Calculated properties

rev-vdW-DF2 run on single F adatom on a freestanding 1T-ZrSe2 monolayer finished: most stable charge state for E_F at midgap = -1 e
dielectric-dependent range-separated hybrid r2SCAN run on S_Se in free-standing monolayer penta-PdSe2 finished: most stable charge state for E_F at midgap = 0.00 e, sole stable charge state = 0.00 e
HSE06 run on substitutional Mn–Se vacancy complex, with Mn at the W site, in freestanding monolayer 2H-WSe2 finished: most stable charge state for E_F at midgap = 0.00 e, most positive thermodynamically stable charge = 1 e, q_min (stable charge states) = -1 e
HSE06 run on vanadium on Hf's site in free-standing monolayer 1T-HfS2 finished: most stable charge state for E_F at midgap = -1 e, most positive thermodynamically stable charge = 0.00 e, q_min (stable charge states) = -1 e
r2SCAN+rVV10 run on C_ad on free-standing ML InSe finished: most stable charge state for E_F at midgap = 0.00 e
HSE06 run on an adatom of Au on free-standing monolayer MoS2 (2H) under 2% biaxial compression finished: most stable charge state for E_F at midgap = 0.00 e, most positive thermodynamically stable charge = 1 e, q_min (stable charge states) = -1 e
dielectric-dependent range-separated hybrid r2SCAN run on O_S substitutional impurity in unsupported Janus monolayer WSSe with 2H structure finished: most stable charge state for E_F at midgap = 0.00 e, sole stable charge state = 0.00 e
r2SCAN+rVV10 run on single H adatom on a freestanding 1T-ZrS2 monolayer finished: most stable charge state for E_F at midgap = 1 e
HSE06 run on intralayer Si interstitial in free-standing monolayer 2H-MoSe2 finished: most stable charge state for E_F at midgap = 0.00 e, sole stable charge state = 0.00 e
rev-vdW-DF2 run on substitutional Ti–S vacancy complex, with Ti at the W site, in freestanding monolayer 2H-WS2 finished: most stable charge state for E_F at midgap = -1 e
dielectric-dependent range-separated hybrid r2SCAN run on V_Sn defect in a suspended 1T-SnS2 monolayer (remark: a further charge may be stable; a charge is only barely stable) finished: most stable charge state for E_F at midgap = 0.00 e, most positive thermodynamically stable charge = 2 e, q_min (stable charge states) = -2 e
HSE06 run on P adatom defect in free-standing monolayer MoTe2 (2H phase) finished: most stable charge state for E_F at midgap = 0.00 e, most positive thermodynamically stable charge = 1 e, q_min (stable charge states) = -1 e
r2SCAN+rVV10 run on Re substituting for Ti in free-standing monolayer TiS3 finished: most stable charge state for E_F at midgap = 1 e
r2SCAN+rVV10 run on nickel atom replacing platinum in a free-standing 1T-PtS2 monolayer finished: most stable charge state for E_F at midgap = 0.00 e
r2SCAN+rVV10 run on F_ad on free-standing ML h-BN finished: most stable charge state for E_F at midgap = -1 e
rev-vdW-DF2 run on V_Si point defect in a suspended WSi2N4 monolayer (remark: a further charge may be stable) finished: most stable charge state for E_F at midgap = -2 e